Simulation summary

| Formula | Case | Theory | Remark | Change in Gibbs energy on reaction at 25 °C [kJ/mol] |
|---|---|---|---|---|
| process H<sub>2</sub>O + SiF<sub>3</sub>(OS(O)<sub>2</sub>(OH)) → H<sub>2</sub>SO<sub>4</sub> + SiF<sub>3</sub>(OH) in the aqueous phase | undissociated molecules at 1 mol/L in pure water, no explicit solvent | r²SCAN-D4/SMD//B3LYP-D4 | checked against only a few measurements | -49.1 |